Calculated properties

ZnSc3O (Pm-3m, cubic) by r2SCAN, harmonic → r2SCAN-calculated lowest optical vibrational frequency at Γ (minus sign for imaginary modes) 144 cm-1, max. phonon frequency at q = 0 (r2SCAN, without NAC) 506 cm-1, min. cell-doubling phonon freq. (r2SCAN, imaginary as negative) 32 cm-1, largest-magnitude imaginary frequency in the r2SCAN phonon spectrum (shown as negative, 0 if none) 0 cm-1, maximum phonon wavenumber at the r2SCAN level 506 cm-1, average phonon frequency ⟨ω⟩ calculated with r2SCAN 242 cm-1